Calculated properties

Compound  System  Theory  Remark  net Mo deposition per ALD cycle at 200 °C [atoms/nm²]  net Mo deposition per ALD cycle at 300 °C [atoms/nm²]  net Mo deposition per ALD cycle at 400 °C [atoms/nm²]
thermal atomic layer deposition of molybdenum on molybdenum (321) by alternating exposures to first Mo((CH3)3CN)2(N(CH3)2)2 and then NH3  doses: 10 Pa for 2 s then 100 Pa for 10 s, with 5 s purges  a mean-field microkinetic model on RPBE//rev-vdW-DF2 (worse than guessing on published processes)  this model missed its lab check; every site acts as a step edge in the model; the model has no sink for the precursor's carbon, so any that stays limits growth; saturation is unsure, as dense layers rebuild the surface; no growth of Mo; that may be false, as this functional puts deposition too far uphill  0.00  0.00  0.00